Calculated properties

BaGeTeO₆ (No. 163) by r2SCAN with spin–orbit coupling -> spin splitting of the valence band 0.00 meV, α (VB spin splitting) 0.00 eV Å, CB spin splitting 0.00 meV, CB spin-splitting coefficient α 0.00 eV Å
cesium cobalt rhodium chloride CsCoRhCl₆ (No. 5) by r2SCAN+U+rVV10 shifted to the HSE06 gap -> photon energy at which the direct absorption coefficient reaches 1 μm⁻¹ 3.57 eV, calculated onset energy in excess of the band gap Eg 0.10 eV, photon energy at which the direct absorption coefficient reaches 10 μm⁻¹ 3.64 eV, absorption coefficient at 589 nm from direct transitions 0.00 per μm, theoretical maximum power conversion efficiency of a 0.5 μm thick solar cell from direct absorption 1.0 %
CrV(PO₄)₂ (No. 1) by HSE06 -> max abs(m) in Cr atomic spheres 2.53 μB, max abs(m) in V atomic spheres 1.49 μB
intermetallic Mg₅Hg₃ (No. 193) by r2SCAN -> L* 91, a* 0.00, CIELAB b* (+ yellow, − blue) -1, C*ab 1
Ba₂Pt₆SiAs (No. 166) by r2SCAN -> unscreened Drude ħω_p 3.54 eV, smallest principal Drude plasma energy ħω_p 2.19 eV, lowest plasmon excitation energy 11.15 eV, solar absorptance αs (opaque) 48 %, daylight transmittance of a 10 nm film 29 %, hyperbolic bandwidth 0.00 eV
AlNbCl8 (Cmcm) by r2SCAN+rVV10 -> m*h,∥c 2.4 m_0, hole mass along the a-axis 7.8 m_0, hole effective mass along the b axis 9.3 m_0
C4H4ON2S (P-1) by r2SCAN+rVV10 shifted to the HSE06 gap -> refractive index n (λ → ∞) 1.90, high-frequency dielectric constant 3.60, n at 589 nm 1.97, long-wavelength refractive-index anisotropy 0.589, refractive-index anisotropy at 589 nm 0.677, Abbe number (νd) 17
Sc5Ir4Cu (P4/mmm) by r2SCAN -> first-neighbor distance r(Sc–Ir) 2.77 angstrom, first-neighbor distance r(Sc–Cu) 2.82 angstrom
CdAl₂TeO₆ (No. 15) by r2SCAN -> volume per atom 13 Å^3/atom
PbAl2O5 (Cmcm) by HSE06 -> calculated minimum direct band gap 3.28 eV, calculated band gap including spin-orbit coupling 2.95 eV, calculated lowest direct bandgap including spin-orbit interaction 3.30 eV
Sc2RuAl (P4/mmm) by r2SCAN -> imaginary part of the interband dielectric function at 0.5 eV 27, imaginary part of the interband dielectric function at 0.75 eV 21, imaginary part of the interband dielectric function at 1 eV 11, imaginary part of the interband dielectric function at 1.25 eV 22, imaginary part of the interband dielectric function at 1.5 eV 26, imaginary part of the interband dielectric function at 2 eV 19
Fe2ScF9 (P-3m1) by r2SCAN+U -> net magnetization 0.0 μ_B/atom